formula	space group	case	theory	remark	result
TiCSi2O8	P3	-	DFT-PBEsol	doubtful: it includes the strain energy of another functional's geometry	formation energy -2.37 eV/atom
CsCdI₂Br	Pmmm	uniaxial strain ∥ [010]: +2.4%	PET-MAD-S 1.6 (machine-learned potential)	-	volume 39.3 Å³/atom
In₃PAs₂	Imm2	-	DFT-PBEsol	doubtful	shear modulus (Hill average) 26.10 GPa; Young's modulus (Hill average) 68.26 GPa; Poisson's ratio (Hill average) 0.308; Vickers hardness (empirical estimate) 3.941 GPa; longitudinal speed of sound in a polycrystal 4.195 km/s; transverse speed of sound in a polycrystal 2.211 km/s
MgCo₇O₈	P3m1	uniaxial strain ∥ [0001]: -0.75%	DFT-PBE	not the ground state	magnetic moment 1.31 μB/atom
GeSiN₂O	P2₁	(100) in-plane biaxial strain of +2.25%, no out-of-plane cell relaxation	HSEsol	-	calculated smallest direct gap 4.708 eV
RuCoPtNi	Pmmm	lattice fixed to that of FeCoPtNi	WC	-	magnetic moment 0.48 μB/atom
SrAg₅	P6/mmm	-	MS2	-	density of states within about 0.2 eV of the Fermi level 0.406 states/eV per atom
stishovite (silica)	P4₂/mnm	-	DFT-PBEsol	doubtful: it includes the strain energy of another functional's geometry	energy relative to the P213 structure 38.24 meV/atom